{"compound": "CaF2(111)", "system": "ligand transfer F* + Sn(acac)2 → acac* + SnF(acac), which hands acac to a top Ca atom (originally bonded to 7 F), 1.52 nm² cell", "method": "r2SCAN+rVV10", "atomic charge of the reacting F atom at the transition state from Bader analysis [e]": -0.80, "atomic charge of the reacting Sn atom at the transition state from Bader analysis [e]": 1.48}
{"compound": "ZnF2(110) surface with one added formula unit of ZnF2", "system": "ligand transfer F* + AlCl(CH3)2 → CH3* + AlFCl(CH3), which hands CH3 to the added Zn atom (originally bonded to 5 F), A = 1.65 nm² per surface cell", "method": "r2SCAN+rVV10", "atomic charge of the reacting F atom at the transition state from Bader analysis [e]": -0.88, "atomic charge of the reacting Al atom at the transition state from Bader analysis [e]": 2.45, "atomic charge of the reacting C atom at the transition state from Bader analysis [e]": -0.48}
{"compound": "Ta(110) with a terrace F density of 7.3 per nm²", "system": "etch step *TaF3 + *F → TaF4(g) (the Ta is an adatom, and takes F from the terrace), A = 1.23 nm² per surface cell", "method": "r2SCAN+rVV10", "atomic charge of the reacting F atom at the transition state from Bader analysis [e]": -0.78}
{"compound": "β-ZrF4(100) with one additional formula unit of ZrF4", "system": "ligand transfer F* + AlCl(CH3)2 → Cl* + AlF(CH3)2, which hands Cl to the added Zr atom (originally bonded to 6 F), A = 1.54 nm² per surface cell", "method": "r2SCAN+rVV10", "remark": "the saddle may be that of another motion", "atomic charge of the reacting F atom at the transition state from Bader analysis [e]": -0.84, "atomic charge of the reacting Zr atom at the transition state from Bader analysis [e]": 2.75, "atomic charge of the reacting Al atom at the transition state from Bader analysis [e]": 2.45, "atomic charge of the reacting Cl atom at the transition state from Bader analysis [e]": -0.65}